Simulation summary

compound; system; theory; remark; result
T-phase (P42/nmc) ZrO₂ (001) film with 8 layers of metal ions and vacuum on both sides; Miller indices referred to a 3.6 × 3.6 × 5.2 Å cell, clean surface; one-shot HSE06 on r2SCAN+rVV10 orbitals and geometries; "this method missed its lab check; the k-mesh can miss a band edge"; IE from the bulk valence band edge (two-face mean) 8.87 eV
freestanding (010)-oriented HfO₂ thin film 2 cation layers thick, cut from the ferroelectric orthorhombic Pca2_1 phase; polar c axis, optimized in-plane lattice constants, as-cut surface areas used, unpassivated; one-shot HSE06 on r2SCAN+rVV10 orbitals and geometries; "not checked against measurements; the film left that phase as it relaxed, and what it became depends on the search; the k-mesh can miss a band edge"; "E_vac − E_VBM averaged over both surfaces 8.41 eV; EA (average of both surfaces) 3.61 eV; calculated E_g (counting any surface states) 4.80 eV"